Simulation summary

compound & symmetry & method & volume [Å³ per atom] \\
\hline
Br1 Ca2 P1 & No. 166 & r2SCAN & 27.1 \\
Ga2Al3 & P-3m1 & r2SCAN & 16.6 \\